Computed values

We ran r2SCAN on La₂RhAl₃ (P6₃/mmc) and found that its ΔE_f is -0.7 eV atom⁻¹.

We ran r2SCAN+rVV10 on Sn5SbTe4 (I4/mmm) and found that its absorption cross section per unit volume of a small sphere in water from 400 to 700 nm is 8.2 μm²/μm³ and its absorption cross section per unit volume of a small sphere in water from 700 to 1350 nm is 1.7 μm²/μm³.

We ran r2SCAN on ZnMnCr4S8 (F-43m) and found that its average manganese spin moment with its induced spin polarisation included is 5 μ_B and its average chromium spin moment with its induced spin polarisation included is 3 μ_B.

When Ta₂Te₃S (P6̄m2) is calculated with r2SCAN+rVV10, the magnetic polarization J is 0.11 T and the spin polarization P at the Fermi energy is -22 %.

We ran r2SCAN shifted to the HSE06 gap on MgZnPbAs₂ (P3m1) and found that its n(E ⊥ c) at 589 nm is 5.37 and its n_c(589 nm) is 5.41.

When Sc₅NSe₄ (I4/m) is calculated with r2SCAN, the ΔE_f is -1.8 eV atom⁻¹.

When SrCeScO4 (Cmc21) is calculated with HSE06, the max. abs. magnetic moment per Ce atom (within atomic spheres) is 0.93 μ_B.

When NH₄OCN (P4/nmm) is calculated with r2SCAN+rVV10, the ab-plane effective electron mass is 0.54 m_0 and the electron effective mass along c is 0.77 m_0.

When C₅H₉N₅S (P2₁/c) is calculated with r2SCAN with spin–orbit coupling, the magnitude of the valence-band spin splitting is 0.00 meV, the valence-band spin-splitting coefficient α is 0.00 eV Å, the conduction band spin-splitting energy is 0.00 meV and the spin-splitting strength α in the conduction band is 0.00 eV Å.

We ran r2SCAN on La2Ag3ZnAl4 (P-4m2) and found that its spectral width of the hyperbolic regime is 0.00 eV and its mean imaginary dielectric constant ε₂ due to interband transitions at wavelengths of 800 to 2500 nm is 28.

When Mn₅VO₈ (C2/m) is calculated with HSE06, the max. abs. magnetic moment per Mn atom (within atomic spheres) is 4.25 μ_B.

We ran r2SCAN on Ba₂ZnGa₃ (Cm) and found that its average partial charge on barium by Bader partitioning is 1.13 e, its average partial charge on zinc by Bader partitioning is -0.40 e and its average partial charge on gallium by Bader partitioning is -0.62 e.

We ran r2SCAN on HfIrAuZn (I4̄m2) and found that its absorption cross section per unit volume of a small sphere in water from 400 to 700 nm is 12 μm²/μm³ and its absorption cross section per unit volume of a small sphere in water from 700 to 1350 nm is 3.7 μm²/μm³.

When Y₂Ga₃Sn₃ (Pmmm) is calculated with r2SCAN, the atomic volume is 23 A^3/atom.

We ran r2SCAN on Y₃Zr₃NbN₈ (R3̄m) and found that its bare plasma frequency ω_pl is 4.32 eV, its v_F,rms is 7.61 ×10⁵ m/s, its product of resistivity and mean free path is 20.0 ×10⁻¹⁶ Ω m², its lowest Drude plasma frequency is 4.29 eV, its largest intraband plasma frequency is 4.40 eV and its figure of merit ρλ along the optimal transport axis is 19.0 ×10⁻¹⁶ Ω m².

We ran r2SCAN on Ba₆RhAgAu₂ (R3) and found that its stiffness matrix element C11 is 29.2 GPa, its stiffness matrix element C12 is 14.4 GPa, its stiffness matrix element C13 is 13.3 GPa, its stiffness matrix element C33 is 26.9 GPa, its stiffness matrix element C44 is 10.9 GPa and its stiffness matrix element C14 is -0.8 GPa.

When GdMgB₅O₁₀ (P2₁/c) is calculated with r2SCAN, the unsigned quadrupole coupling constant (QCC) of Mg is 8.14 MHz and the highest ν_NQR(Mg) is 2.38 MHz.

When LaPt (Cmcm) is calculated with r2SCAN, the wavelength of the dip in R(λ) is 730 nm and the reflectance at the dip is 37 %.

When Ca₈Al (I4/mmm) is calculated with r2SCAN, the Ca 3d projected DOS at the Fermi level (states/eV per Ca atom) is 0.52 and the Al 3p projected DOS at the Fermi level (states/eV per Al atom) is 0.50.

When PdPBr₃ (C2/m) is calculated with r2SCAN+rVV10, the CBM effective mass is 2.50 m_0.

When Au4SnSb3 (Pm-3m) is calculated with r2SCAN, the shear modulus G is 24.0 GPa, the Young's modulus E is 66.1 GPa, the Poisson coefficient is 0.38, the D_calc is 11.4 g/cm³, the bulk modulus under hydrostatic loading is 89.9 GPa and the universal anisotropic index is 7.8.

We ran r2SCAN+rVV10 shifted to the HSE06 gap on C₁₃H₁₅FN₂O₂ (C2/c) and found that its long-wavelength limit of the optical refractive index n_∞ is 1.87, its ε_inf is 3.51, its n(589 nm) is 2.00, its double refraction at long wavelengths is 0.582, its Δn at 589 nm is 0.707 and its ν_d is 6.2.

We ran r2SCAN on LaGdZr₂O₇ (Imma) and found that its conduction-band effective mass along b is 0.94 m_0, its electron effective mass along c is 1.0 m_0 and its effective electron mass in the a direction is 1.1 m_0.

We ran r2SCAN on AgZr3S6 (R-3) and found that its atomic volume is 22 A^3/atom.

When TiRhAuZn (P4mm) is calculated with r2SCAN, the Zn-site V_zz is -0.30 ×10²¹ V/m², the η of the EFG at Zn is 0.00, the unsigned quadrupole coupling constant (QCC) of Zn is 0.893 MHz and the highest ν_NQR(Zn) is 0.268 MHz.

We ran r2SCAN on BaSr₁₂Ca₃ (P4/mmm) and found that its DOS at the Fermi level is 0.84 per eV per atom.

When ZrRu₂IrB (P4/mmm) is calculated with r2SCAN, the color coordinate L* is 74, the redness (a*) is 2, the CIELAB b* is -8 and the CIE 1976 a,b chroma is 8.

We ran r2SCAN+rVV10 on Ba₃SrPtBi₂ (Immm) and found that its Bi 6p orbital occupancy per atom is 4.8 and its Bi 6p-band center vs. VBM (occupied states) is -0.75 eV.

We ran r2SCAN+rVV10 on ReC2O2I2 (R-3) and found that its CBM effective mass is 3.50 m_0.

We ran r2SCAN+rVV10 on CsRbK₂OBr₂ (I4mm) and found that its ΔE_f is -1.7 eV atom⁻¹.

We ran r2SCAN on TaFeP₂ (Pnma) and found that its bare plasma frequency ω_pl is 2.48 eV, its v_F,rms is 2.84 ×10⁵ m/s, its product of resistivity and mean free path is 25.4 ×10⁻¹⁶ Ω m², its lowest Drude plasma frequency is 1.89 eV, its largest intraband plasma frequency is 2.77 eV and its figure of merit ρλ along the optimal transport axis is 20.0 ×10⁻¹⁶ Ω m².

We ran r2SCAN+rVV10 on Cs₃Sn₂I₂Cl₅ (I4/mmm) and found that its electron DOS mass m_de is 0.82 m_0, its conduction-band effective DOS at room temperature is 1.9e+19 per cm³, its gap to the next-higher conduction band is 0.00 eV, its m_h* is 0.26 m_0, its valence-band density-of-states effective mass is 0.61 m_0 and its effective density of states in the valence band at room temperature is 1.2e+19 per cm³.